First-principles data

When an isolated neutral H–Y atom pair (lowest electronic state found, unrestricted calculation) is calculated with scalar-relativistic r²SCAN, the expectation value of S² (0.6 Å apart) is 0.00, the expectation value of S² (0.7 Å apart) is 0.00, the expectation value of S² (0.8 Å apart) is 0.00, the expectation value of S² (0.9 Å apart) is 0.00, the expectation value of S² (1 Å apart) is 0.00 and the expectation value of S² (1.1 Å apart) is 0.00.

We ran scalar-relativistic r²SCAN on an isolated neutral Ca–Mn atom pair (lowest electronic state found, unrestricted calculation) and found that its expectation value of S² (1.8 Å apart) is 4.07, its expectation value of S² (2 Å apart) is 4.43, its expectation value of S² (2.2 Å apart) is 4.83, its expectation value of S² (2.4 Å apart) is 9.11, its expectation value of S² (2.6 Å apart) is 9.23 and its expectation value of S² (2.8 Å apart) is 9.32.

When an isolated pair of neutral He and Pb atoms (lowest electronic state found, spin-unrestricted) is calculated with scalar-relativistic r²SCAN, the expectation value of S² (2.4 Å apart) is 2.00 and the expectation value of S² (2.6 Å apart) is 2.00.

We ran scalar-relativistic r²SCAN on an isolated pair of neutral Cu and Sb atoms (lowest electronic state found, spin-unrestricted) and found that its expectation value of S² (2.2 Å apart) is 2.01.

We ran scalar-relativistic r²SCAN on an isolated neutral Cd–Xe atom pair (lowest electronic state found, unrestricted calculation) and found that its expectation value of S² (2.4 Å apart) is 0.00, its expectation value of S² (2.6 Å apart) is 0.00, its expectation value of S² (2.8 Å apart) is 0.00, its expectation value of S² (3 Å apart) is 0.00, its expectation value of S² (3.25 Å apart) is 0.00 and its expectation value of S² (3.5 Å apart) is 0.00.

When an isolated neutral Li–Te atom pair (lowest electronic state found, unrestricted calculation) is calculated with scalar-relativistic r²SCAN, the expectation value of S² (0.8 Å apart) is 0.76, the expectation value of S² (0.9 Å apart) is 0.76, the expectation value of S² (1 Å apart) is 0.76, the expectation value of S² (1.1 Å apart) is 0.76, the expectation value of S² (1.2 Å apart) is 0.76 and the expectation value of S² (1.3 Å apart) is 0.76.

When an isolated pair of neutral Mg and Te atoms (lowest electronic state found, spin-unrestricted) is calculated with scalar-relativistic r²SCAN (remark: the basis may hold a barely bound electron too tightly), the expectation value of S² (0.4 Å apart) is 2.01.

We ran scalar-relativistic r²SCAN on an isolated neutral Pb–Bi atom pair (lowest electronic state found, unrestricted calculation) and found that its expectation value of S² (0.45 Å apart) is 0.75, its expectation value of S² (0.5 Å apart) is 3.76, its expectation value of S² (0.6 Å apart) is 0.76, its expectation value of S² (0.7 Å apart) is 3.76, its expectation value of S² (0.8 Å apart) is 3.76 and its expectation value of S² (0.9 Å apart) is 1.55.

We ran scalar-relativistic r²SCAN on an isolated neutral Ar–Tl atom pair (lowest electronic state found, unrestricted calculation) and found that its expectation value of S² (0.7 Å apart) is 0.76, its expectation value of S² (0.8 Å apart) is 0.76, its expectation value of S² (0.9 Å apart) is 0.76, its expectation value of S² (1 Å apart) is 0.76, its expectation value of S² (1.1 Å apart) is 0.76 and its expectation value of S² (1.2 Å apart) is 0.76.

We ran scalar-relativistic r²SCAN on an isolated neutral Ti–Cr atom pair (lowest electronic state found, unrestricted calculation) and found that its expectation value of S² (1.1 Å apart) is 0.00, its expectation value of S² (1.2 Å apart) is 0.00, its expectation value of S² (1.3 Å apart) is 2.00, its expectation value of S² (1.4 Å apart) is 2.01, its expectation value of S² (1.5 Å apart) is 2.03 and its expectation value of S² (1.6 Å apart) is 2.30.

We ran scalar-relativistic r²SCAN on an isolated pair of neutral O and Sn atoms (lowest electronic state found, spin-unrestricted) and found that its expectation value of S² (1.1 Å apart) is 0.00, its expectation value of S² (1.2 Å apart) is 0.00, its expectation value of S² (1.3 Å apart) is 0.00, its expectation value of S² (1.4 Å apart) is 0.00, its expectation value of S² (1.5 Å apart) is 0.00 and its expectation value of S² (1.6 Å apart) is 0.00.

When an isolated neutral P–S atom pair (lowest electronic state found, unrestricted calculation) is calculated with scalar-relativistic r²SCAN, the expectation value of S² (1.5 Å apart) is 0.76, the expectation value of S² (1.6 Å apart) is 0.76 and the expectation value of S² (1.8 Å apart) is 0.76.